First-principles data

gas-phase reaction CuEt → CuH + C2H4 / PBE0-D3(BJ) (remark: not checked against measurements) / enthalpy change of the reaction at 298 K: 115.7 kJ mol⁻¹ / entropy change of the reaction at 298 K and 1 bar: 127 J/(mol K)
gas-phase reaction CH2CHCHCCCH2 → CH2CHCCCCH2 + H / r2SCAN-D4//PBE0-D3(BJ) / molar reaction enthalpy at 298 K: 343.9 kJ mol⁻¹
gas-phase reaction of Ru(CH2CHCHCH2)(CO)2 with H2 giving the oxidative-addition product RuH2(CH2CHCHCH2)(CO)2 / PW6B95-D3(BJ)//ωB97X-D3(BJ) (remark: the same calculation in ωB97M-V missed its lab check on transition metals' reaction enthalpies; a species has a lower, rearranged form) / ΔH of reaction at 298 K: -20.5 kJ mol⁻¹
the gas-phase oxidative addition PtCl2(CO)2 + H2O → PtH(OH)Cl2(CO)2 / r2SCAN-D4//ωB97X-D3(BJ) (remark: the same calculation in ωB97M-V missed its lab check on transition metals' reaction enthalpies) / ΔH of reaction at 298 K: 186.9 kJ mol⁻¹
homogeneous gas-phase protolytic reaction between MoOCl3 and CH3OH producing MoO(CH3O)Cl2 and HCl / r2SCAN-D4//ωB97X-D3(BJ) (remark: the same calculation in ωB97M-V missed its lab check on transition metals' reaction enthalpies) / ΔH of reaction at 298 K: -3.7 kJ mol⁻¹
the gas-phase ligand exchange PtCl2(CO)2 + BH3 → PtHCl(CO)2 + BH2Cl / CCSD(T)//ωB97X-D3(BJ) (remark: not checked against measurements) / ΔH of reaction at 298 K: -76.4 kJ mol⁻¹
gas-phase ligand exchange MoH2Cp2 + AlI3 → MoHCp2I + AlHI2 / PW6B95-D3(BJ)//ωB97X-D3(BJ) (remark: not checked against measurements) / ΔH of reaction at 298 K: 47.0 kJ mol⁻¹
gas-phase ligand exchange Ru(C2H5)Cp(CO)2 + Al(CH3)2Cl → RuCpCl(CO)2 + Al(C2H5)(CH3)2 / ωB97M-V//ωB97X-D3(BJ) (remark: not checked against measurements) / ΔH of reaction at 298 K: 83.9 kJ mol⁻¹ / reaction Gibbs free energy (T = 100 °C, p = 1 bar): 79.0 kJ mol⁻¹ / reaction Gibbs free energy (T = 200 °C, p = 1 bar): 78.1 kJ mol⁻¹ / reaction Gibbs free energy (T = 300 °C, p = 1 bar): 77.2 kJ mol⁻¹ / reaction Gibbs free energy (T = 400 °C, p = 1 bar): 76.3 kJ mol⁻¹
homogeneous gas-phase protolytic reaction between MoBr4 and HI producing MoBr3I and HBr / PW6B95-D3(BJ)//ωB97X-D3(BJ) (remark: the same calculation in ωB97M-V missed its lab check on transition metals' reaction enthalpies) / ΔH of reaction at 298 K: -2.5 kJ mol⁻¹
homogeneous gas-phase protolytic reaction between Zn(CH3)2 and N2H4 producing Zn(NH2NH)(CH3) and CH4 / CCSD(T)//ωB97X-D3(BJ) / ΔH of reaction at 298 K: -34.5 kJ mol⁻¹
gas-phase reaction Al(C2H5)F2 → AlF2 + C2H5 / RPBE//PBE0-D3(BJ) (remark: not checked against measurements) / molar reaction enthalpy at 298 K: 284.9 kJ mol⁻¹
the gas-phase reaction AsH2(vinyl) → AsH3 + C2H2 / r2SCAN-D4//PBE0-D3(BJ) (remark: not checked against measurements) / enthalpy change of the reaction at 298 K: 154.9 kJ mol⁻¹
the gas-phase reaction SiH3(NiPr2) + HF → SiH2F(NiPr2) + H2 / r2SCAN-D4//PBE0-D3(BJ) / enthalpy change of the reaction at 298 K: -150.3 kJ mol⁻¹
gas-phase reaction AlBrCl2 → AlBrCl + Cl / r2SCAN+rVV10//PBE0-D3(BJ) (remark: not checked against measurements) / molar reaction enthalpy at 298 K: 470.6 kJ mol⁻¹
the gas-phase ligand exchange TaCl5 + AlH(CH3)2 → TaHCl4 + Al(CH3)2Cl / PW6B95-D3(BJ)//ωB97X-D3(BJ) (remark: not checked against measurements) / ΔH of reaction at 298 K: -48.8 kJ mol⁻¹
gas-phase reaction ScCp2Cl → ScCpCl + Cp / CCSD(T)//PBE0-D3(BJ) (remark: not checked against measurements; the program warned about an electronic state) / molar reaction enthalpy at 298 K: 459.6 kJ mol⁻¹
gas-phase reaction Ru(CH2CHCH2)2(cod) → Ru(CH2CHCH2)2 + cod, cod: 1,5-cyclooctadiene / rev-vdW-DF2//PBE0-D3(BJ) (remark: not checked against measurements; a ground state's spin is unsure) / molar reaction enthalpy at 298 K: 242.4 kJ mol⁻¹
gas-phase reaction SiH2(NEt2)2 → SiH(NEt2) + HNEt2 / r2SCAN-D4//PBE0-D3(BJ) (remark: not checked against measurements) / enthalpy change of the reaction at 298 K: 212.5 kJ mol⁻¹
the gas-phase reaction Rh(iPr-amd)(cod) + NH3 → Rh(NH2)(cod) + HiPr-amd, cod: 1,5-cyclooctadiene, iPr-amd: N,N'-diisopropylacetamidinato / r2SCAN-D4//PBE0-D3(BJ) (remark: not checked against measurements) / enthalpy change of the reaction at 298 K: 131.9 kJ mol⁻¹
gas-phase reaction SiH2Br2 → SiHBr + HBr / ωB97M-V//PBE0-D3(BJ) in PySCF (remark: not checked against measurements) / molar reaction enthalpy at 298 K: 263.8 kJ mol⁻¹
gas-phase reaction of RhCl(CO)2 with Si2H6 giving the oxidative-addition product Rh(SiH3)2Cl(CO)2 / PBE0-D3(BJ)//ωB97X-D3(BJ) (remark: the same calculation in ωB97M-V missed its lab check on transition metals' reaction enthalpies) / ΔH of reaction at 298 K: -120.2 kJ mol⁻¹
gas-phase reaction Ta(NEt2)5 + H2O → Ta(NEt2)4(OH) + HNEt2 / ωB97M-V//PBE0-D3(BJ) (remark: not checked against measurements) / enthalpy change of the reaction at 298 K: -55.6 kJ mol⁻¹ / ΔG_rxn at 298 K and 1 bar: -73 kJ mol⁻¹ / ΔG_rxn at 500 K and 1 bar: -84 kJ mol⁻¹ / ΔG_rxn at 700 K and 1 bar: -95 kJ mol⁻¹
vapor-phase conversion of WCl6 to W(N(CH3)2)Cl5 by ligand exchange with SiH3N(CH3)2 (byproduct SiH3Cl) / ωB97M-V//ωB97X-D3(BJ) (remark: not checked against measurements) / ΔH of reaction at 298 K: -82.8 kJ mol⁻¹ / reaction Gibbs free energy (T = 100 °C, p = 1 bar): -87.6 kJ mol⁻¹ / reaction Gibbs free energy (T = 200 °C, p = 1 bar): -88.6 kJ mol⁻¹ / reaction Gibbs free energy (T = 300 °C, p = 1 bar): -89.6 kJ mol⁻¹ / reaction Gibbs free energy (T = 400 °C, p = 1 bar): -90.6 kJ mol⁻¹
gas-phase reaction Ni(EtCp)2 → Ni(EtCp)(CH3) + cyclo[C(CH2)CHCHCHCH] / optB88-vdW//PBE0-D3(BJ) (remark: not checked against measurements) / molar reaction enthalpy at 298 K: 239.2 kJ mol⁻¹
gas-phase reaction MoO2(acac)2 → MoO2(acac) + acac, acac: acetylacetonate / r2SCAN-D4//PBE0-D3(BJ) (remark: not checked against measurements) / molar reaction enthalpy at 298 K: 323.3 kJ mol⁻¹
gas-phase silylation Ir(MeCp)(cod) + SiH4 → Ir(SiH3)(cod) + MeCpH, MeCpH: 1-methylcyclopentadiene, cod: 1,5-cyclooctadiene / PBE0-D3(BJ)//ωB97X-D3(BJ) (remark: not checked against measurements) / ΔH of reaction at 298 K: 193.0 kJ mol⁻¹
gas-phase reaction of PtCl2(CO) with SiH2Cl2 giving the oxidative-addition product PtH(SiHCl2)Cl2(CO) / PBE0-D3(BJ)//ωB97X-D3(BJ) (remark: the same calculation in ωB97M-V missed its lab check on transition metals' reaction enthalpies; a species has a lower, rearranged form) / ΔH of reaction at 298 K: -129.9 kJ mol⁻¹
the gas-phase reaction CoCp(CO)2 + SiCl(OSiH3)3 → CoCl(CO)2 + Si(OSiH3)3(cyclo[CHCHCHCHCH]), second reactant: a molecular model of a chloride; surface modeled: silica / PW6B95-D3(BJ)//ωB97X-D3(BJ) (remark: not checked against measurements) / ΔH of reaction at 298 K: 104.8 kJ mol⁻¹
the gas-phase reaction CoCp(CO)2 + HF → CoF(CO)2 + CpH / PBE0-D3(BJ) (remark: not checked against measurements; a ground state's spin is unsure) / enthalpy change of the reaction at 298 K: 108.0 kJ mol⁻¹ / entropy change of the reaction at 298 K and 1 bar: 64 J/(mol K)
gas-phase reaction Si(CH3)3(N(C(CH3)(NCH(CH3)2))(CH(CH3)2)) → Si(CH3)3(NHCH(CH3)2) + CH3CH(CH3)NCCH2 / RPBE//PBE0-D3(BJ) (remark: not checked against measurements) / molar reaction enthalpy at 298 K: 39.8 kJ mol⁻¹
the gas-phase reaction Rh(MeCp)(chd) → Rh(cyclo[CH2CHCHCHCHCH]) + MeCpH, MeCpH: 1-methylcyclopentadiene, chd: 1,3-cyclohexadiene / PBE0-D3(BJ) (remark: not checked against measurements; a ground state's spin is unsure) / molar reaction enthalpy at 298 K: 350.8 kJ mol⁻¹ / ΔrS(298 K, 1 bar): 202 J/(mol K)
gas-phase ligand exchange Ru(CH3)Cp(CO)2 + SiH2Cl2 → RuCpCl(CO)2 + SiH2ClCH3 / PBE0-D3(BJ)//ωB97X-D3(BJ) (remark: not checked against measurements) / ΔH of reaction at 298 K: -10.1 kJ mol⁻¹